Crystal, System, Functional, Remark, Result
ZB InP, "point defect Sn_P, q = -1", HSE06, -, isotropic on-site force constant of Sn 11.6 eV/Å²
bare W(110), "isopropoxodimethylaluminium adsorbed on a full inhibitor layer of bis(dimethylamino)dimethylsilane (bound by SiMe2(NMe2)2 → SiC4H12N* + C2H6N*; 1.3 per nm²), less one molecule per cell,, 1.48 nm² cell", rev-vdW-DF2//r2SCAN+rVV10, not checked against measurements, "molecular E_ads, negative for exothermic adsorption -2.33 eV"